Within r2SCAN ΔSCF, a Zr atom (bonded to 4 O at 2.02 to 2.17 Å and 1 N at 2.22 Å; 2.0 Å from the defect's centre; 2.3 Å into the monoclinic ZrO2(010) from the electrode's outer plane) at an O vacancy (2.0 Å into the monoclinic ZrO2(010) from the electrode's outer plane) in a stack of TiN(001)/monoclinic ZrO$_{2}$(010)/TiN(001) capacitor (remark: atoms' shifts narrowly missed their lab check; one small model of the interface; the stack has a lower, rebuilt form; the stack's own moments are left out; a final state screened by an electron from the metal, up to 1 eV under the poorly screened one; the oxide's binding energies are probably too high) is found to have a Zr 3d binding-energy shift from gaseous ZrF$_{4}$ (Fermi-level reference for the solid, vacuum-level reference for the gas) of -9.97 eV.